Calculated properties

Formula & Symmetry & System & Method & Remark & Result & experiment \\
\hline
CrB-type YSi & Cmcm & (100) surface, 8.6 Å film & DFT (PBE) & - & mean distance to the nearest neighbour 2.697 Å; distance between the film's outermost nuclei 6.413 Å; shortest distance between two atoms 2.403 Å & - \\
rhombohedral Bi & R-3m & (0001) surface, 15.5 Å film & PBEsol+D3(BJ) & - & density of states within about 0.2 eV of the Fermi level 0.150 states/eV per atom & - \\
tantalum niobium vanadium oxide Ta$_2$NbVO$_{10}$ & No. 6 & - & DFT (PBE) & - & calculated widest gap near the Fermi level 1.581 eV; calculated gap between filled and empty levels 1.581 eV & - \\
ordered Sn$_{0.5}$Si$_{0.5}$O$_2$ & No. 65 & (010) surface plane, t$_{film}$ = 9.8 Å & DFT (PBE) & - & calculated band gap 1.25 eV & - \\
wolframite-type ScTaO$_4$ & No. 13 & (001) surface plane, t$_{film}$ = 5.1 Å & DFT (LDA) & - & calculated band gap 2.81 eV & - \\
tantalum niobium oxide TaNbO$_5$ & No. 31 & (100) surface plane, t$_{film}$ = 7.6 Å & MACE-MPA-0 (machine-learned potential) & - & surface energy 0.59 J/m2 & - \\
magnesium antimonide MgSb$_2$ & No. 11 & (010) surface plane, t$_{film}$ = 10.1 Å & DFT (PBEsol) & - & surface energy 0.52 J/m2 & - \\
NaCl-type MgSe & - & - & MACE-MPA-0 (machine-learned potential) & - & highest zone-centre vibration of the computed cell 205.1 cm⁻¹ & - \\
diamond cubic Si & No. 227 & (111) surface plane, H-passivated thin film, t = 12.6 Å & hybrid DFT (HSE06) & - & calculated band gap 1.65 eV & bulk Si (diamond, Fd-3m): band gap 1.14 eV (298 K) \\
ordered CdS$_{0.5}$Se$_{0.5}$ & No. 166 & (11$\bar{2}$0) surface plane, t$_{film}$ = 5.9 Å & DFT (PBEsol) & - & work function 5.08 eV & - \\
B3 BeTe & - & (110) surface plane, t$_{film}$ = 6.0 Å & DFT (LDA) & - & ionization potential 5.69 eV & - \\
zirconium titanium nitride ZrTi$_2$N$_3$ & No. 71 & (010) surface plane, t$_{film}$ = 8.8 Å & DFT (PBEsol) & - & density of states at the Fermi level 0.477 states/eV per atom & - \\
ordered InSe$_{0.5}$S$_{0.5}$ & No. 160 & nanosheet, N = 4 layers & PBE+D3(BJ) & - & cleavage energy 0.31 J/m2 & - \\
Pd-Au compound PdAu & No. 187 & (11$\bar{2}$0) surface plane, t$_{film}$ = 8.4 Å & optB88-vdW & doubtful: it includes the strain energy of another functional's geometry & surface energy 1.58 J/m2 & - \\
aluminum zirconium carbide Al$_4$Zr$_3$C$_6$ & No. 166 & substitutional phosphorus on the carbon site (next to 6 Zr), 16.7% P-doped & DFT (PBEsol) & - & density of states within about 0.4 eV of the Fermi level 0.213 states/eV per atom & - \\
Sn-Cu compound SnCu & - & (10$\bar{1}$0)-oriented film, film thickness ~7 Å & DFT (r2SCAN) & - & density of states within about 0.2 eV of the Fermi level 0.499 states/eV per atom & - \\